Calculated properties

| Compound | System | Method | Remark | Ground-state charge q at the p-type limit (EF = VBM) of β-Ga₂O₃ [e] | Stable charge state q for EF at conduction-band minimum of β-Ga₂O₃ [e] |
|---|---|---|---|---|---|
| missing O atom near the interface of noncrystalline SiO₂ with the β-Ga₂O₃(010) surface | β-Ga₂O₃ side of interface 1, 2.4 Å deep, site bound to 4 Ga atoms | HSE06 hybrid DFT | one site in one model; shallow levels aren't counted | 2 | 0.00 |
| interstitial O near the amorphous Al₂O₃/β-Ga₂O₃(2̄01) interface | 0.7 Å into the β-Ga2O3 from interface 1, bonded to 1 Al + 1 Ga + 1 O at charge +1, bonded to 3 Al at charge -2 | HSE06 hybrid DFT | one site in one model; shallow levels aren't counted; the defect moves or rebonds away from this site; its depth differs with its charge | 1 | -2 |